Simulation summary

PtAl2 (space group No. 225), fluorite structure, equibiaxial tensile strain in the (110) plane, relaxed along the plane normal
functional: PBEsol
remark: not checked against measurements; in r2SCAN an instability sets in before the peak
ideal biaxial strength (first peak of the true stress): 4.92 GPa
engineering biaxial strain at the peak stress: 4.5 %

InAs (space group No. 216), stretched equally in all directions within (100), thickness unconstrained
functional: PBEsol
remark: not checked against measurements
ideal biaxial strength (first peak of the true stress): 6.58 GPa
engineering biaxial strain at the peak stress: 15.5 %